First-principles data

A Pt(Si) center in 4H-silicon carbide (4H polytype, charge +1, spin 1/2, on the hexagonal site of Si, about Cs symmetry, nucleus: C with 3 Si at 1.86 to 1.87 Å and 1 Pt at 2.07 Å, 2.07 Å from the atom with the most spin) was studied in r2SCAN on HSE06 geometries (remark: in a test radical the isotropic part was over 25% off the all-electron value), where its ¹³C isotropic hyperfine parameter a_iso equals 57.7 MHz and its dipolar part of the ¹³C hyperfine interaction, (A∥ − A_iso)/2 equals 24.0 MHz.
The Al(C)-Mg(C) complex in diamond (carbon) (charge 0, spin 1/2, about Cs symmetry, nucleus: C with 4 C at 1.51 to 1.55 Å, 1.51 Å from the atom with the most spin, mean of 2 alike) was studied in DD-PBE0 on HSE06 geometries, where its ¹³C isotropic hyperfine parameter a_iso equals -7.80 MHz, its dipolar part of the ¹³C hyperfine interaction, (A∥ − A_iso)/2 equals 1.01 MHz and its Voronoi spin population of the atom equals 0.001 electrons.